- Ti3V3MoCo (space group Fmm2): GGA-PBEsol electronic DOS in a window of about ±0.4 eV centered on the Fermi energy 1.237 states/eV per atom, max. Γ phonon freq. (computed cell) 332.8 cm⁻¹, energy difference ΔE with respect to the R3̄ ordered configuration 6.538 meV/atom